Calculated properties

At the r²SCAN ΔSCF on r²SCAN+rVV10 geometries level, a Sn atom (in I3Sn; bonded to 3 I, and to 2 O of the surface) of the adsorbed product of the step O-H* + SnI4 → O-SnI3* + HI on hydroxylated wurtzite ZnO(0001), with 5.6 bridging OH per nm² (coverage 0.92 per nm²) (remark: its lab check passed, but had no case like this; the slab has an unscreened polarization field; the slab's own field lowers the top's lines by roughly 0.2 eV against the substrate's; its calibration, in a metal, may not carry over; the product may have lower forms; less sure, as electrons probably drifted into a level that the hole pulls down) shows a Sn 3d5/2 binding energy (referenced to the vacuum level of the adsorbate-free surface, calibrated to one measured line) of 490.40 eV.